Computed values

| formula | space group | case | experiment | method | remark | result |
|---|---|---|---|---|---|---|
| Ag2TaNbO6 | R3 | +4.5% biaxial strain in the (0001) plane | - | optB86b-vdW | - | electron effective mass m* 0.82 m_e |
| Sn | Immm | - | - | r2SCAN+SOC | doubtful: it includes the strain energy of another functional's geometry | ΔE with respect to the β-tin structure 107.3 meV/atom |
| TaCoNiSi₂ | No. 119 | keeping the HfCoNiSi₂ lattice | - | DFT-PBE | - | total magnetic moment per atom 0.2 μB per atom |
| B2 RbCl | - | -1% (110) biaxial strain | unstrained RbCl (NaCl structure, Fm-3m): band gap 8.5 eV | GW (G₀W₀@LDA) | - | calculated energy gap 7.8 eV |
| Re₂SSe₂Te | No. 156 | - | - | PBE+D3(BJ) | - | DOS near E_F (about ±0.2 eV) 0.751 states/eV per atom; modulus of rigidity (Hill average) 26.86 GPa; Young's modulus (Voigt–Reuss–Hill average) 68.44 GPa; elastic stiffness constant C11 102.7 GPa; elastic stiffness constant C12 7.64 GPa; elastic stiffness constant C13 39.86 GPa |
| ordered AlP₀.₇₅As₀.₂₅ | No. 38 | - | - | DFT (LDA) | - | cell volume per atom 21 Å3/atom |
| GaSn₂N | No. 194 | - | - | PET-OMAD-S (machine-learned potential) | - | elastic stiffness constant C44 15.37 GPa; VRH Poisson's ratio 0.347; polycrystalline longitudinal sound velocity 3.508 km s⁻¹; polycrystalline transverse sound velocity 1.696 km s⁻¹; elastic-constant Debye temperature T_D 213.8 K |
| CuGe₂SnO₅ | No. 156 | under uniaxial strain of -0.75% in the [11̄00] direction | - | DFT (LDA) | - | DOS near E_F (about ±0.2 eV) 0.280 states/eV per atom |
| CrB₂ | No. 191 | keeping the MoB₂ lattice | - | BLYP | - | total magnetic moment per atom 0.7 μB per atom |
| NiFe | No. 166 | +1.5% (0001) biaxial strain | unstrained Fe0.5Ni0.5 (alloy, Fm-3m): ordered moment 2.6 μB (for Fe, neutron diffraction and magnetometry) | revTPSS | - | DOS near E_F (about ±0.2 eV) 0.893 states/eV per atom; Fermi velocity averaged over the Fermi surface 3.518 10⁵ m/s; spin polarization near the Fermi level -64.27 %; maximum site-projected spin moment 2.573 μ_B |
| Li₂TaNbO₆ | No. 83 | - | - | HSE06@PBE | - | calculated energy gap 3.9 eV |
| CdSnO₃ | No. 155 | - | - | PBE+D3 | doubtful | m_h* (harmonic average over directions) 1.736 m_e |